First-principles data

- fcc Au Σ7 (321)[1̄11] symmetrical tilt boundary containing Pb, substituting for Au 1.4 Å from the boundary plane, one solute atom per 0.95 nm²: r2SCAN meta-GGA (remark: this method missed its lab check) segregation energy relative to a substitutional site in bulk Au (negative = favorable segregation) -0.63 eV